First-principles data

Formula & Space group & Theory & Computed E$_g$^dir (G0W0+SOC) [eV] & Computed energy difference between the lowest direct and fundamental quasiparticle gaps (G₀W₀ including spin–orbit coupling) [eV] \\
\hline
TlRhCs$_2$H$_6$ & Fm$\bar{3}$m, #225 & G0W0 from r²SCAN (with r²SCAN's spin-orbit coupling added) & 2.60 & 0.14 \\
GaTeCl & Pnnm, #58 & G0W0 from r²SCAN (with r²SCAN's spin-orbit coupling added) & 3.38 & 0.00 \\